With MS2, we obtain for intermetallic RhAl$_2$Cu$_2$ (P4/m) (1 + 1 superlattice) a DOS within ~0.4 eV of E$_F$ of 0.375 states/eV per atom.

With DFT-r2SCAN, we obtain for intermetallic TiTaRuNi$_3$ (R3m) an E$_{form}$ of -0.3 eV per atom.